Computed values

## Ca2PtGeP4 (space group C2/c)
r2SCAN meta-GGA results
net magnetization: 0.00 μB per atom

## Hf8N7 (space group P-3m1)
r2SCAN meta-GGA results
atomic volume: 12.4 A^3/atom

## VNi3P3 (space group Cmc21)
r²SCAN+rVV10 results
enthalpy of formation: -0.60 eV atom⁻¹

## Ge2MoO6 (space group I4_1md, tetragonal)
r²SCAN+U results
atomic volume: 10.1 A^3/atom

## Pr2Cd6O8(O2) (space group P-1)
r2SCAN meta-GGA results
atomic volume: 14.2 A^3/atom

## Y6TiF22 (space group P-1)
HSE06 hybrid DFT results
computed E_g^dir: 6.09 eV

## CoBi3 (space group P-3m1, trigonal)
r²SCAN+rVV10 results
atomic volume: 29.1 A^3/atom

## LaW2As5 (space group P21)
r²SCAN+rVV10 results
atomic volume: 21.2 A^3/atom